crystal; symmetry; case; method; remark; result
AlSiCN; No. 156; -3% (11-20) biaxial strain; GGA-PBEsol; -; "strain energy 27.92 meV/atom; half-trace of the in-plane stress tensor (compression negative) -14.36 GPa"
ZrSn2Se6; R-3; -; rVV10; -; atomic volume 27.0 Å3/atom
rock-salt lead selenide; No. 225; -1% (110) biaxial strain; rev-vdW-DF2; -; "strain energy 1.882 meV/atom; half-trace of the in-plane stress tensor (compression negative) -0.997 GPa"
C6N6O3; P63/m; -; mTASK; doubtful; harmonic average of the effective mass of holes over crystal directions 8.771 m0
Cu3In2ScO6; C2/m; -; HSE06 hybrid DFT; -; electron effective mass m* 0.58 m0
LaEuPd6Au4; No. 71; -; HSE06 hybrid DFT; -; atomic volume 19.6 Å3/atom
TaNiCuAl; No. 216; -; SCAN; -; atomic volume 13.2 Å3/atom
ScRhPtPd; No. 47; -; MACE-MPA-0 (machine-learned potential); without LO-TO splitting; highest phonon wavenumber at q = 0 (without LO–TO splitting) 211 cm^-1